Calculated properties

TiBr4* decomposition to TiBr3* + Br* on the Si termination of C49-TiSi2(021) in the a < c < b cell setting / harmonic transition-state theory on r²SCAN+rVV10//rev-vdW-DF2 (remark: the same calculation in rev-vdW-DF2 missed its lab check on barriers; DFT didn't follow the whole path) / log10 of the forward rate constant in s⁻¹ at 200 °C: 11.8 / log10 of the forward rate constant in s⁻¹ at 300 °C: 11.9 / log10 of the forward rate constant in s⁻¹ at 400 °C: 11.9 / log10 of the reaction probability per incident gas molecule at 300 °C: -0.6
3C-SiC (F-43m) with Bi on 3.7% of the C sites (1.8×10²¹ cm⁻³), periodic array of neutral dopants, at the undoped r2SCAN lattice, no spin-orbit coupling / LAK on r²SCAN geometries (remark: not checked against measurements; the valence band edge is ill-defined) / shift caused by doping in the lowest of the levels split from the top of the valence band: -0.313 eV / spectral weight of the lowest sublevel of the split valence band edge: 67 % / shift of the second-lowest VBM sublevel (doped − undoped): 1.072 eV / spectral weight of the second-lowest VBM-derived level: 27 %
Rh adatom on free-standing graphene with a hexavacancy (one six-membered ring missing) whose 6 rim atoms are replaced by O / RPBE on r²SCAN+rVV10 geometries (remark: not checked against measurements) / energy barrier for passing through the monolayer from the landing site: 1.63 eV
bare a-Al2O3, reaction Al* + SiCl4(g) → [1 Si in Al's place, with 1 Cl adsorbed]* + AlCl3(g) at a top Al atom (originally bonded to 3 O), 1.11 nm² cell / r²SCAN+rVV10 (remark: not checked against measurements; one patch of a glass that a learned potential made) / calculated reaction energy of the conversion reaction: -1.37 eV
the gas-phase ion-pair formation e⁻ + ZrEtCl → ZrEt⁺ (rearranged) + Cl⁻ + e⁻ / r²SCAN-D4//ωB97X-D3(BJ) (remark: not checked against measurements; a ground state's spin is unsure) / Eth (thermochemical, 0 K): 7.61 eV
amorphous phase of InGaZnO4 (270 K/ps quench), O atom (bonded to 3 In; 2.77 Å from the defect) at an O vacancy holding one H (charge +1; as H on metal; the missing O was bonded to 2 In, 1 Ga and 1 Zn; nearest metals Ga at 1.8 Å, In at 2.2 Å, In at 2.3 Å, Zn at 2.4 Å and In at 3.6 Å) / LAK on r²SCAN geometries (remark: such values missed their lab check; a learned potential made the glass; the sign means little, as η is near 1) / oxygen-17 quadrupolar coupling C_Q: -3.86 MHz
hydrolytic cleavage of the silicon–carbon bond in SiF3-CH2CH2SiH3 (a molecular model for SiC or SiCO) by liquid water, 3 further explicit waters, in pure water, associative path / ωB97M-V/SMD//B3LYP-D4 (remark: this method missed its lab check) / gas-phase electronic contribution to the activation free energy at 25 °C: 131.4 kJ mol⁻¹ / solvation contribution to the Gibbs free energy of activation (implicit solvent, 25 °C): -29.0 kJ mol⁻¹ / ZPE contribution to ΔG‡ at 25 °C: -1.8 kJ mol⁻¹ / thermal correction to ΔH‡ at 25 °C (ZPE not included): -2.7 kJ mol⁻¹ / entropic contribution (−TΔS‡) to the Gibbs free energy of activation at 25 °C: 50.5 kJ mol⁻¹
Pca2₁ Hf0.5Zr0.5O2 with 6.25% Co on cation sites, compensated by vacancies on 3.12% of O sites, stress-free, one quasi-random Hf15Zr15Co2O62 cell, single domain, axis 1 the long one and 3 along the polarization as counted from fluorite / r²SCAN+rVV10 (remark: not checked against measurements) / 33 component of the piezoelectric stress tensor e: -0.90 C/m² / 31 component of the piezoelectric stress tensor e: -0.71 C/m² / 32 component of the piezoelectric stress tensor e: -1.21 C/m² / 15 component of the piezoelectric stress tensor e: 0.05 C/m² / 24 component of the piezoelectric stress tensor e: 0.61 C/m²
rutile-type TiO2 with 1 substitutional Al on the Ti sublattice and 1 interstitial H per 8-formula-unit cell, lowest arrangement found, (110) film at +2% biaxial strain, space group P1, the ideal rutile cell's axes a ≤ b, single domain at 0 K and fixed strain / LDA (remark: the same calculation in r2SCAN+rVV10 missed its lab check; the cell is polar, so this may be a frozen ferroelectric's response; r2SCAN+rVV10 missed a lab check of how strain shifts anatase's soft mode; undoped rutile TiO2 comes out much too soft) / out-of-plane polarization change ΔP⊥ under a field of 1 MV/cm applied in the softer sense: 7.35 μC/cm² / electrostatic energy density stored at 1 MV/cm in the dielectrically softer direction along the film normal: 3.66 J/cm³
Pca2₁ ZrO2 with 9.38% Cd on cation sites, compensated by vacancies on 4.69% of O sites, stress-free, one quasi-random Zr29Cd3O61 cell, single domain, axis 1 the long one and 3 along the polarization as counted from fluorite / r²SCAN+rVV10 (remark: not checked against measurements; the polar phase is strongly distorted) / C44: 61 GPa / C55: 52 GPa / C66: 68 GPa
(Zn, W)-codoped w-GaN with Zn on 25% and W on 8.33% of cation sites, stress-free, one quasi-random Ga32Zn12W4N48 cell / HSE06 (remark: the same calculation in r2SCAN+rVV10 missed its lab check) / ion-clamped dielectric constant perpendicular to c: 5.65 / out-of-plane optical dielectric constant (parallel to c): 5.83
CClI + I⁻ channel of DEA to gaseous CClI2 / r²SCAN-D4//ωB97X-D3(BJ) (remark: not checked against measurements) / Eth (thermochemical, 0 K): -1.10 eV